TiMgLa2O6 (#148) / DFT-r2SCAN / formation energy -3.56 eV/atom
Ti4N3 (#65) / DFT-r2SCAN / volume 10.7 Å³/atom
(010) GaZn2O2N surface (#36) / DFT-r2SCAN / surface energy 1.29 J/m2
Ba2ZnN2 (I4/mmm) / a search for surface states (r2SCAN) / calculated reach of empty surface states into the gap 0.00 eV / calculated reach of filled surface states into the gap 0.18 eV / calculated part of the gap that surface states fill 0.18 eV
Cs2TeO4 (Pnma) / DFT-r2SCAN / magnetic moment 0.00 μB/atom
triclinic W2La2O9 / DFT-HSE06 / calculated band gap 4.51 eV
Ge2SiAs3 (#12) / DFT-r2SCAN / calculated band gap 1.07 eV
GaZnBa2 (#11) / revTPSS / magnetic moment 0.00 μB/atom
(11-20) Al2CoFe4 surface (#166) / the study of adsorption in BEEF-vdW (on RPBE's structures) / spread of the adsorption energy of H over BEEF-vdW's ensemble 0.07 eV / spread of the adsorption energy of S over BEEF-vdW's ensemble 0.14 eV / spread of the adsorption energy of H less that of S over BEEF-vdW's ensemble 0.12 eV
Ag8MnGa7O16 (C2/m) / DFT-HSE06 / volume 12.1 Å³/atom
Zn7SrBa8As8F8 (#119) / r2SCANh / formation energy -2.15 eV/atom
GaPd5Dy (#123) / DFT-r2SCAN / formation energy -0.76 eV/atom
CoFe6 (#166) / r2SCAN+rVV10 / volume 11.4 Å³/atom
(112) ordered AgGa0.0625Al0.9375Te0.5Se1.5 surface (#1) / DFT-r2SCAN / surface energy 0.37 J/m2
(110) A15 SnNb3 surface (#223) / DFT-r2SCAN (remark: on the first side of (110), next to Nb) / barrier to splitting gaseous CH4 in r2SCAN 0.074 eV / barrier to splitting adsorbed CH4 in r2SCAN 0.42 eV / transition-state energy for splitting CH4 in r2SCAN 0.07 eV / energy of CH4's fragments side by side in r2SCAN -0.94 eV
Co2ZnSi (P4/mmm), (102) surface / RPBE (remark: on (102), next to Co) / barrier to splitting gaseous H2O in RPBE 0.69 eV / barrier to splitting adsorbed H2O in RPBE 0.76 eV / transition-state energy for splitting H2O in RPBE 0.687 eV
(0001) GaCoMn surface (#164) / DFT-r2SCAN / surface energy 1.52 J/m2
MgB12 (#225) / r2SCAN+rVV10 / magnetic moment 0.00 μB/atom
two-layer pseudowollastonite (CaSiO3) (C2/c), (10-1) surface / HSE06, as a correction to r2SCAN / electron affinity by HSE06 1.98 eV / ionisation energy by HSE06 8.52 eV
GdCN2F (#63) / PBEsol, at the ground state's structure / estimated depth of Ce³⁺'s 5d level below the conduction band -0.05 eV
Ag2GeS3 (#36) / HSE06 with spin-orbit coupling where it matters, averaged at 300 K, over all directions / mean hole mass in HSE06 1.18 mₑ
Al24Zn3O40 (#8) / DFT-r2SCAN (remark: the magnetic order is undecided) / largest atomic moment 0.61 μB / magnetisation 0.04 T / size of the spin polarisation at Fermi level 66 % / lead of parallel spins over the best other order 0.0 meV per magnetic atom
(11-20) rhombohedral double perovskite BiBa2SbO6 surface / DFT-r2SCAN / adsorption energy of H on an anion -0.54 eV
Sn2Sb2Se5 (#62) / r2SCAN+rVV10 / calculated band gap 0.67 eV
(011) Zn9Ni3Tm surface (#12), NSP calculation / DFT-r2SCAN / surface energy 1.43 J/m2
Gd15Bi16InO48 (R3) / DFT-HSE06 / calculated band gap with spin-orbit coupling 3.55 eV
AlGeTe3 (#162) / r2SCAN+D4 / formation energy -0.30 eV/atom
Nb2Mn3Al (P63/mmc) / DFT-r2SCAN / density 7.06 g/cm³ / energy above competing phases -13 meV/atom / cohesive energy 4.54 eV/atom / states at Fermi level 0.56 per eV per atom
(130) AlZr3N surface (#63) / RPBE / adsorption energy of H by RPBE -1.071 eV
(101) Al3Fe4Si surface (#139), slab: large / RPBE / adsorption energy of O by RPBE -0.734 eV
Hg3TeS2 (#5) / r2SCANh / volume 28.5 Å³/atom
ZnCu2GeTe3Se (#8) / r2SCAN+rVV10 / formation energy -0.25 eV/atom